Computed values

## 2H epsilon-GaSe
DFT-r2SCAN results
r2SCAN high-frequency relative permittivity: 7.20
experiment: electronic permittivity = 7.3 (ε, single crystal, in the basal plane, 298 K, near 1 um, interference fringes)